Calculated properties

LaSi2TaO8 (space group I-4m2, #119) by PBE -> V/N 12.1 Å³ per atom